Calculated properties

formula, system, method, remark, number of contacts per unit area between film Zr and electrode Ir atoms [per nm²], shortest distance from a film zirconium atom to an electrode iridium atom [Å], average Zr(film)–Ir(electrode) contact distance [Å]
shorted capacitor of tetragonal (P42/nmc) ZrO2 (100) between O-ended IrO2(100) electrodes, "8 cation planes thick, clamped to the polar phase's lattice, pseudocubic indices, fourfold axis in the plane along the polar phase's long axis, rutile IrO2 strained to fit the film, single domain, at the narrower of its two interfaces", r2SCAN+rVV10, not checked against measurements; the film reconstructed here, 15.0, 2.76, 3.39